CoNi$_5$ (Cmmm, No. 65), (010) face, 10.4 Å film by DFT (PBEsol) → E$_{vac}$ − E$_F$ 5.00 eV
Cl$_2$I$_4$Rb$_2$Tc (C2/m, No. 12), (110) face, 18.3 Å film by DFT-LDA → E$_{vac}$ − E$_F$ 5.17 eV
AgAl$_5$Co$_4$ (P4/mmm, No. 123), (110) face, 4.0 Å film by DFT (PBEsol) → E$_{vac}$ − E$_F$ 4.75 eV
MoP$_2$V (P$\bar{3}$m1, No. 164), (10$\bar{1}$0) face, 8.1 Å film by AM05 → E$_{vac}$ − E$_F$ 4.57 eV
Al$_3$HfNiRh$_2$Zr$_2$ (Amm2, No. 38), (010) face, 12.1 Å film by r²SCAN+rVV10 → E$_{vac}$ − E$_F$ 3.87 eV
MnAuAg (I4mm), (110) surface, 9.4 Å film by DFT-LDA → E$_{vac}$ − E$_F$ 4.77 eV
HoPtSi (Pnma, No. 62), (100) face, 3.5 Å film by DFT (PBEsol) → E$_{vac}$ − E$_F$ 2.64 eV
Au6Cu5In, (001) film, about 13 Å thick ({110} on the underlying cubic axes) by DFT (PBEsol) → E$_{vac}$ − E$_F$ 5.08 eV
ScSe$_2$Y (R3m, No. 160), (11$\bar{2}$0) face, 9.6 Å film by DFT-LDA → E$_{vac}$ − E$_F$ 3.49 eV
Ti3Rh (Cmcm), (001) surface, 4.4 Å film by r²SCAN+SOC → E$_{vac}$ − E$_F$ 4.03 eV
AlNbRh$_2$ (P4/mmm, No. 123), (110) face, 8.1 Å film by DFT-LDA → E$_{vac}$ − E$_F$ 4.83 eV
Cu$_4$MoPt$_5$ (P4/mmm, No. 123), (110) face, 3.9 Å film by vdW-DF2 → E$_{vac}$ − E$_F$ 5.58 eV
AuCa$_2$Pd, (010)-oriented slab, about 9 Å thick (on the ordered crystal's own axes), with Cu for the outermost Au by DFT-LDA → E$_{vac}$ − E$_F$ 2.63 eV
Ag$_3$Al$_3$Cu$_2$ (R3m, No. 160), (11$\bar{2}$0) face, 7.1 Å film by DFT (PBEsol) → E$_{vac}$ − E$_F$ 4.22 eV
Hf$_2$N$_2$Ti (C2/m, No. 12), (001) face, 11.3 Å film by HSE06 hybrid DFT → E$_{vac}$ − E$_F$ 3.03 eV
ScV$_2$ (I4/mmm, No. 139), (110) face, 11.2 Å film by DFT-LDA → E$_{vac}$ − E$_F$ 4.17 eV
SrAl2As2 (P63/mmc), (11-20) surface, 6.0 Å film by DFT (PBEsol) → E$_{vac}$ − E$_F$ 4.01 eV
BaAlSiF (P4/nmm), (101) surface, 11.5 Å film by DFT (PBEsol) → E$_{vac}$ − E$_F$ 3.94 eV
Sr2Ga2Al (C2/m), (010) surface, 6.9 Å film by DFT (PBEsol) → E$_{vac}$ − E$_F$ 3.09 eV
Ca$_2$CuFeO$_3$Se (P4/nmm, No. 129), (100) face, 7.6 Å film by DFT (PBEsol) → E$_{vac}$ − E$_F$ 3.72 eV
AuInNiSn (C2/m, No. 12), (010) face, 4.1 Å film by DFT (PBEsol) → E$_{vac}$ − E$_F$ 4.33 eV
Mo$_5$Nb$_2$Ta (I4/mmm, No. 139), (100) face, 6.7 Å film by DFT-LDA → E$_{vac}$ − E$_F$ 4.48 eV
AgAu$_2$Zn$_4$ (R$\bar{3}$m, No. 166), (0001) face, 6.9 Å film by GAM (remark: doubtful) → E$_{vac}$ − E$_F$ 4.07 eV
CaIrSn (P4/nmm, No. 129), (100) face, 8.8 Å film by DFT (PBEsol) → E$_{vac}$ − E$_F$ 3.44 eV